Compound; Case; Method; Remark; log k (base 10, s⁻¹) referenced to the adsorbed state, T = 400 °C; log k (base 10, s⁻¹) referenced to the adsorbed state, T = 600 °C; log k (base 10, s⁻¹) referenced to the adsorbed state, T = 800 °C; log k (base 10, s⁻¹) referenced to the adsorbed state, T = 1000 °C
otherwise H-covered Si(001)-2×1 with rebonded SB steps; "reaction C2H2(g) → C2H2* (addition to dangling bonds; one C atom bonds to each site) at two neighbouring rebonded atoms at a step's foot (bare Si and bare Si), 4.73 nm² cell"; transition-state theory on ωB97M-V//r²SCAN+rVV10; "r2SCAN+rVV10 missed its lab check on barriers; a barrierless path may exist"; 12.2; 12.3; 12.4; 12.5